Task: estimate the DFT-r2SCAN result for barium lanthanum fluoride (BaLa<sub>2</sub>F<sub>8</sub>) in C2/m.
Answer: hole Fröhlich coupling constant 13.0 and effective LO phonon energy ħω_LO 36 meV

Q: What does r²SCAN+rVV10 and r²SCAN give for TlScSe2 in R-3m?
A: The hole Fröhlich coupling constant is 0.981, the hole-polaron binding energy E<sub>b</sub> is 23 meV, the polaron effective mass m<sub>p</sub>* (holes) is 0.31 m₀ and the effective LO phonon energy ħω_LO is 23 meV.

Q: What does r²SCAN+rVV10 and r²SCAN give for silver vanadium sulfide (Ag<sub>3</sub>VS<sub>4</sub>) in P-43m?
A: The hole Fröhlich coupling constant is 0.250, the hole-polaron binding energy E<sub>b</sub> is 9.5 meV, the polaron effective mass m<sub>p</sub>* (holes) is 0.78 m₀ and the effective LO phonon energy ħω_LO is 38 meV.

Task: estimate the r²SCAN+rVV10 and r²SCAN result for Sr6Te5Se in C2/m.
Answer: hole Fröhlich coupling constant 1.76, hole-polaron binding energy E<sub>b</sub> 38 meV, polaron effective mass m<sub>p</sub>* (holes) 0.84 m₀ and effective LO phonon energy ħω_LO 21 meV